Simulation summary

When the (111) face of AsLaTe (space group Pnma, #62) is calculated with r²SCAN, the surface energy per unit area is 0.63 J/m².

We ran r²SCAN on the (100) face of O8TiZr3 (space group I-42m, #121) and found that its surface energy per unit area is 1.51 J/m².

When the (001) face of CaPt3Si2 (space group C2/m, #12) is calculated with r²SCAN, the surface energy per unit area is 1.14 J/m².

When the (100) face of NbPt3 (space group P2_1/m, #11) is calculated with r²SCAN, the surface energy per unit area is 1.98 J/m².

We ran r2SCAN+rVV10 on the (21-30) face of tantalum monosulfide (space group P6_3/mmc, #194) and found that its surface energy per unit area is 0.87 J/m².

When the (01-12) surface of Lu16Bi15AuO48 (space group R3) is calculated with r²SCAN, the surface energy per unit area is 0.69 J/m².

When the (10-11) face of Co6Si4Tm (space group P-6m2, #187) is calculated with r²SCAN, the surface energy per unit area is 2.40 J/m².

When the (10-2) face of Ni4SiSn3 (space group P2_1/m, #11) (non-spin-polarized) is calculated with r²SCAN, the surface energy per unit area is 1.17 J/m².